formula, symmetry, system, functional, result
Nb4Cr3, P6/mmm, -, SCAN, computed band-gap energy 0.00 eV
Nb2W2Se7Te, No. 1, "arsenic atom occupying a selenium lattice site (site 3 of 7), 1-in-14 replacement", r2SCAN+D3(BJ), substitution energy E_sub 1.57 eV